{"compound": "anatase TiO2 co-doped with 1 Sr substituting for Ti and 2 interstitial H per 8 formula units", "system": "lowest arrangement found, stress-free", "method": "DFT-PBEsol", "remark": "the same calculation in r2SCAN+rVV10 missed its lab check; the rutile cell is partly reconstructed; these methods wrongly put other TiO2 phases below rutile", "relative energy (rutile = 0) [meV per formula unit]": -86.4}
{"compound": "TiO2 in the α-PbO2 structure with 2 Ti replaced by B and 1 oxygen vacancy in a cell of 16 formula units", "system": "lowest arrangement found, stress-free", "method": "DFT (LDA)", "remark": "the same calculation in r2SCAN+rVV10 missed its lab check; these methods wrongly put other TiO2 phases below rutile; the α-PbO2-type cell's phonons weren't tested", "relative energy (rutile = 0) [meV per formula unit]": 7.4}
{"compound": "TiO2 in the α-PbO2 structure with 1 Ti replaced by Zn and 1 oxygen vacancy in a cell of 12 formula units", "system": "lowest arrangement found, stress-free", "method": "DFT (LDA)", "remark": "the same calculation in r2SCAN+rVV10 missed its lab check; these methods wrongly put other TiO2 phases below rutile; the α-PbO2-type cell's phonons weren't tested", "relative energy (rutile = 0) [meV per formula unit]": -4.2}
{"compound": "Al/P co-substituted anatase TiO2 with 1 Al and 1 P on the Ti sublattice per 16 f.u.", "system": "lowest arrangement found, stress-free", "method": "r2SCAN+rVV10", "remark": "this method missed its lab check; the rutile cell can't hold a distortion that may lower it; these methods wrongly put other TiO2 phases below rutile", "relative energy (rutile = 0) [meV per formula unit]": 9.8}
{"compound": "anatase TiO2 with 7 Sn for Ti in 8 formula units", "system": "one quasi-random cell, stress-free", "method": "DFT-PBEsol", "remark": "the same calculation in r2SCAN+rVV10 missed its lab check; these methods wrongly put other TiO2 phases below rutile", "relative energy (rutile = 0) [meV per formula unit]": 176.4}
{"compound": "anatase TiO2 with 1 Er for Ti and 1 interstitial H in 8 formula units", "system": "lowest arrangement found, stress-free", "method": "DFT (LDA)", "remark": "the same calculation in r2SCAN+rVV10 missed its lab check; these methods wrongly put other TiO2 phases below rutile", "relative energy (rutile = 0) [meV per formula unit]": -18.4}
{"compound": "anatase TiO2:In (2 In replacing Ti, 1 O vacancy, 12-formula-unit cell)", "system": "lowest arrangement found, stress-free", "method": "HSE06 on r2SCAN+rVV10 geometries", "remark": "the same calculation in r2SCAN+rVV10 missed its lab check; the rutile cell can't hold a distortion that may lower it; these methods wrongly put other TiO2 phases below rutile", "relative energy (rutile = 0) [meV per formula unit]": -69.4}
{"compound": "brookite TiO2 with 2 Al for Ti and 1 O vacancy in 8 formula units", "system": "lowest arrangement found, stress-free", "method": "HSE06 on r2SCAN+rVV10 geometries", "remark": "the same calculation in r2SCAN+rVV10 missed its lab check; a lower form of the rutile cell exists; a lower form of the brookite cell exists; these methods wrongly put other TiO2 phases below rutile; the brookite cell's phonons weren't tested", "relative energy (rutile = 0) [meV per formula unit]": -47.3}
{"compound": "anatase TiO2:Mg (1 Mg replacing Ti, 1 O vacancy, 16-formula-unit cell)", "system": "lowest arrangement found, stress-free", "method": "DFT-PBEsol", "remark": "the same calculation in r2SCAN+rVV10 missed its lab check; these methods wrongly put other TiO2 phases below rutile", "relative energy (rutile = 0) [meV per formula unit]": -44.2}
{"compound": "La/W co-substituted anatase TiO2 with 2 La and 1 W on the Ti sublattice per 8 f.u.", "system": "lowest arrangement found, stress-free", "method": "DFT (LDA)", "remark": "the same calculation in r2SCAN+rVV10 missed its lab check; the rutile cell is partly reconstructed; the anatase cell is probably only metastable; the anatase cell is partly reconstructed; these methods wrongly put other TiO2 phases below rutile", "relative energy (rutile = 0) [meV per formula unit]": -127.2}
{"compound": "Ti-site-substituted TiO2 of α-PbO2 type containing 1 Ce per 8-formula-unit cell", "system": "stress-free", "method": "DFT-PBEsol", "remark": "the same calculation in r2SCAN+rVV10 missed its lab check; the α-PbO2-type cell is partly reconstructed; these methods wrongly put other TiO2 phases below rutile; the α-PbO2-type cell's phonons weren't tested", "relative energy (rutile = 0) [meV per formula unit]": -56.3}
{"compound": "anatase TiO2 with 2 Er for Ti and 1 O vacancy in 16 formula units", "system": "lowest arrangement found, stress-free", "method": "r2SCAN+rVV10", "remark": "this method missed its lab check; the rutile cell can't hold a distortion that may lower it; the anatase cell is probably only metastable; these methods wrongly put other TiO2 phases below rutile", "relative energy (rutile = 0) [meV per formula unit]": 6.9}
{"compound": "La/Ta co-substituted anatase TiO2 with 1 La and 1 Ta on the Ti sublattice per 16 f.u.", "system": "lowest arrangement found, stress-free", "method": "r2SCAN+rVV10", "remark": "this method missed its lab check; the rutile cell is partly reconstructed; the rutile cell can't hold a distortion that may lower it; these methods wrongly put other TiO2 phases below rutile", "relative energy (rutile = 0) [meV per formula unit]": 0.8}
{"compound": "brookite TiO2 with 1 substitutional Ba_Ti and 1 V_O in 8 formula units", "system": "lowest arrangement found, stress-free", "method": "DFT (LDA)", "remark": "the same calculation in r2SCAN+rVV10 missed its lab check; the rutile cell is partly reconstructed; the brookite cell is probably only metastable; the brookite cell is partly reconstructed; these methods wrongly put other TiO2 phases below rutile; the brookite cell's phonons weren't tested", "relative energy (rutile = 0) [meV per formula unit]": -45.7}
{"compound": "α-PbO2-type TiO2 with 2 Sb for Ti and 2 N for O in 8 formula units", "system": "lowest arrangement found, stress-free", "method": "DFT-PBEsol", "remark": "the same calculation in r2SCAN+rVV10 missed its lab check; these methods wrongly put other TiO2 phases below rutile; the α-PbO2-type cell's phonons weren't tested", "relative energy (rutile = 0) [meV per formula unit]": -32.1}
{"compound": "brookite TiO2 with 4 Ge for Ti in 8 formula units", "system": "one quasi-random cell, stress-free", "method": "r2SCAN+rVV10", "remark": "this method missed its lab check; these methods wrongly put other TiO2 phases below rutile; the brookite cell's phonons weren't tested", "relative energy (rutile = 0) [meV per formula unit]": 62.6}